Computed values

Formula & System & Functional & Remark & Theoretical E$_{CBM}$ − E$_{VBM}$ at -1 V/nm [eV] & Theoretical E$_{CBM}$ − E$_{VBM}$ at -0.4 V/nm [eV] & Theoretical E$_{CBM}$ − E$_{VBM}$ at 0 V/nm [eV] & Theoretical E$_{CBM}$ − E$_{VBM}$ at 0.4 V/nm [eV] & Theoretical E$_{CBM}$ − E$_{VBM}$ at 1 V/nm [eV] \\
\hline
a 4-layer stack of BN in Ab Bc Ca Ab stacking & sites lettered from the bottom, anions in capitals, in an applied vertical field D/ε0, positive upward, atoms held fixed & r2SCAN+rVV10 & not checked against measurements & 4.419 & 4.581 & 4.681 & 4.773 & 4.877 \\